- monoclinic MgCa3Ba6 (space group #11): r²SCAN magnetic moment per atom 0.03 μB per atom
- tetragonal VRb4S4 (space group #137): r2SCAN+rVV10 magnetic moment per atom 0.11 μB per atom